Crystal; Symmetry; Case; Functional; Remark; Result
acetylacetone (enol) adsorbed on Ru(0001), with a quarter layer of O in hcp hollows (2×2); -; coverage 0.99 per nm², intact; rev-vdW-DF2; not checked against measurements; adsorption energy (negative if bound) -1.06 eV
amorphous In-Ga-Zn oxide (In:Ga:Zn = 1:3:6); -; O atom (bonded to 1 Ga and 3 Zn at 1.86 to 2.14 Å), defect-free, quenched sample 1; r²SCAN; "such values missed their lab check; a learned potential made the glass"; "quadrupole coupling C_Q of ¹⁷O 2.56 MHz; field-gradient asymmetry η 0.67"
one N atom replacing one O atom in amorphous In-Ga oxide (In:Ga atomic ratio 3:1); -; at an O site originally bonded to Ga at 1.95 Å, In at 2.14 Å, In at 2.26 Å, In at 2.45 Å, Fermi level at the conduction band minimum, against ½N2 and ½O2; r²SCAN; "a learned potential made the glass; not checked against measurements, and a related check on crystals missed; one site in one model"; "formation energy (charge +1) 5.46 eV; formation energy (charge -1) 4.49 eV"
Si(110) with a full top-site H termination (one H per top Si atom) after adsorbing 3.2 HCl per nm²; -; removal of one surface atom as SiCl2(g), 1.25 nm² cell; HSE06//r2SCAN+rVV10; "not checked against measurements; a rebuilt layer, which a real surface needn't reach; an upper bound"; removal energy (at the easiest site found, with any ligands taken from the surface) 1.34 eV
gas-phase dissociative electron attachment e⁻ + TaCl(OEt) → Ta(OEt) + Cl⁻; -; -; B2GP-PLYP-D3(BJ)//ωB97X-D3(BJ); "not checked against measurements; a ground state's spin is unsure; spin-contaminated"; thermochemical threshold energy at 0 K 1.97 eV
atomic chlorine adsorbed as a layer on Al-terminated Al3Ta(110); -; 1.4 nm² cell; r2SCAN+rVV10//rev-vdW-DF2; not checked against measurements; "mean formation energy per adsorbate (0.7 per nm², against Cl2(g)) -2.61 eV; mean formation energy per adsorbate (2.9 per nm², against Cl2(g)) -2.52 eV; mean formation energy per adsorbate (4.3 per nm², against Cl2(g)) -2.48 eV"
ZnInGaO4; R3m; P_In defect, ordered model, charge +2; HSE06; its small supercell probably lowers the symmetry; "distance from P to O (the 2 nearest O) 1.76 Å; stretching force constant between P and O (the 2 nearest O) 1.9 eV/Å²; distance from P to O (the 3rd to 4th nearest O) 1.78 Å; stretching force constant between P and O (the 3rd to 4th nearest O) 1.3 eV/Å²; distance from P to O (the 5th nearest O) 1.78 Å; stretching force constant between P and O (the 5th nearest O) 0.7 eV/Å²"
an N vacancy near the interface of pseudomorphic Al0.5Ga0.5N on GaN(0001); -; 6.2 Å into the GaN from interface 2, the N face, (000-1), of GaN against Al0.5Ga0.5N, at a site bonded to 4 Ga, Fermi level at the VBM of GaN, against N2 molecules; r²SCAN; "one site in one model; not checked against measurements"; "formation energy (charge +3) 2.04 eV; formation energy (charge +2) 1.95 eV; formation energy (charge +1) 1.83 eV; formation energy (charge 0) 4.27 eV; formation energy (charge -1) 6.87 eV"
Ia-3 phase of In2O3 with chlorine incorporated at 2.08% of its oxygen sites (9.5×10²⁰ dopants per cm³); -; periodic array of neutral dopants, at the undoped r2SCAN lattice, no spin-orbit coupling; LAK on r2SCAN geometries; not checked against measurements; theoretical band gap of the undoped host 1.913 eV
amorphous SiO2 with 4.1 OH per nm²; -; "Hf(NO3)4 adsorbed on a full inhibitor layer of (dimethylamino)trimethylsilane (bound by SiMe3(NMe2) + H* → SiC3H9* + C2H7N; 2.8 per nm²), less one molecule per cell,, 1.45 nm² cell"; optB88-vdW//r2SCAN+rVV10; "not checked against measurements; one patch of a glass that a learned potential made; the slab has a lower form"; molecular adsorption energy (negative if bound) -1.15 eV
amorphous In-Ga-Zn oxide (In:Ga:Zn = 1:3:2); -; "O atom (bonded to 1 In, 1 Ga and 1 Zn; 2.95 Å from the defect) at interstitial H (charge -1; as a hydroxyl; nearest metals Zn at 2.6 Å, In at 2.6 Å, In at 2.7 Å, Ga at 3.0 Å and Ga at 3.1 Å)"; r²SCAN; "such values missed their lab check; a learned potential made the glass; metals trap two of the electrons, and in HSE06 such forms are almost never as stable as charge +1"; "quadrupole coupling C_Q of ¹⁷O 4.84 MHz; field-gradient asymmetry η 0.41"
CCHCHCHCHC adsorbed on Rh(111); -; -; optB88-vdW//rev-vdW-DF2; the same calculation in rev-vdW-DF2 missed its lab check; formation energy (against CH4(g) and H2(g)) 5.63 eV
clean Ge(100)-p(2×2) with buckled dimers; -; C atom (bonded to H, O and 2 C) of intact adsorbed iPrOH, coverage 0.78 per nm²; PBEsol ΔSCF on r2SCAN+rVV10 geometries; "not checked against measurements; less sure, as electrons probably drifted into a level that the hole pulls down"; core-level C 1s binding-energy shift (relative to C bonded to H, O and 2 C in gaseous iPrOH) -0.68 eV
the first transition state in the aqueous cleavage of the Si-O bond of Si(OH)3-OSi(OH)3 (a cluster model of SiO2) by HF2⁻; -; "1 further explicit water, etchant at 1 mol/L, associative path; at this point: Si-F forms"; B3LYP-D4/C-PCM; -; "Si-O distance (bond to the leaving group) 1.664 Å; magnitude of the imaginary frequency 133 cm-1; Si-F distance (forming bond) 2.192 Å; angle between the forming bond and the bond to the leaving group 180 degrees"
RuGa; Pm-3m; slip by [001] on (100); r²SCAN; -; slip vector length 2.999 Å
formation of [Ti(C7H4O3)(OH)2(H2O)2] from [Ti(OH)4(H2O)2] and C7H6O3 in aqueous solution with release of 2 H2O; -; ligand, in any protonation state: salicylate; PBE0-D3(BJ)/SMD//B3LYP-D4 with 12 explicit outer waters; not checked against measurements, and ωB97M-V/SMD's mean absolute error on binding constants is 1.8 log units; log10 of the equilibrium constant at 25 °C 10.2